DFT results

Al4Se3S3 in Cm, -0.5% uniaxial strain along [001] by rVV10 → minimum optical phonon frequency ω_min at the Γ point (imaginary modes negative) 51.42 cm^-1
NbCuNi6 in Cmmm, no. 65 by WC → D(E) averaged from about 0.2 eV below to about 0.2 eV above EF 1.083 states/eV per atom
LaPbSbO6 in P312, no. 149, under 5 GPa pressure by DFT-r2SCAN → minimum optical phonon frequency ω_min at the Γ point (imaginary modes negative) 79.45 cm^-1, average ε∞ 4.077, orientationally averaged refractive index in the long-wavelength limit 2.019, birefringence Δn (ne − no) -0.143
Mg2Cu3Sb in R-3m, no. 166 by DFT-PBEsol → volume 16.1 Å³/atom